First-principles data

When InTe (P6_3/mmc, #194) (temperature: 600, bands: hse06, doping: 19) is calculated with Boltzmann transport at a constant relaxation time (r2SCAN's bands fitted to HSE06's, with spin-orbit coupling), the Seebeck coefficient with 10¹⁹ electrons per cm³ at 600 K from the bands alone is -323 μV/K, the conductivity mass with 10¹⁹ electrons per cm³ at 600 K is 0.29 mₑ, the complexity factor with 10¹⁹ electrons per cm³ at 600 K is 3.1, the peak power factor with electrons at 600 K for 10 fs is 20.3 μW/(cm K²), the peak power factor with electrons at 600 K for 10 fs along the best axis is 26.1 μW/(cm K²) and the ratio of the best axis's peak power factor with electrons at 600 K to the worst axis's at that doping is 1.5.

When orthorhombic ZnAs (temperature: 600, bands: hse06, doping: 19) is calculated with Boltzmann transport at a constant relaxation time (r2SCAN's bands fitted to HSE06's, with spin-orbit coupling), the Seebeck coefficient with 10¹⁹ electrons per cm³ at 600 K from the bands alone is -357 μV/K, the conductivity mass with 10¹⁹ electrons per cm³ at 600 K is 0.23 mₑ, the complexity factor with 10¹⁹ electrons per cm³ at 600 K is 6.4, the peak power factor with electrons at 600 K for 10 fs is 36.6 μW/(cm K²), the peak power factor with electrons at 600 K for 10 fs along the best axis is 42.7 μW/(cm K²) and the ratio of the best axis's peak power factor with electrons at 600 K to the worst axis's at that doping is 1.7.

We ran Boltzmann transport at a constant relaxation time (r2SCAN's bands fitted to HSE06's, with spin-orbit coupling) on BaZnS2 (Pnma, #62) (temperature: 600, bands: hse06, doping: 19) and found that its Seebeck coefficient with 10¹⁹ electrons per cm³ at 600 K from the bands alone is -293 μV/K, its conductivity mass with 10¹⁹ electrons per cm³ at 600 K is 0.46 mₑ, its complexity factor with 10¹⁹ electrons per cm³ at 600 K is 1.1, its peak power factor with electrons at 600 K for 10 fs is 8.9 μW/(cm K²), its peak power factor with electrons at 600 K for 10 fs along the best axis is 14.9 μW/(cm K²) and its ratio of the best axis's peak power factor with electrons at 600 K to the worst axis's at that doping is 4.5.